Simulation summary

K4Ca4As3P (I4mm) by r²SCANh (remark: doubtful: it includes the strain energy of another functional's geometry) -> excess enthalpy over a mechanical mixture of P4/nmm KCaAs and P4/nmm KCaP 0.639 meV per atom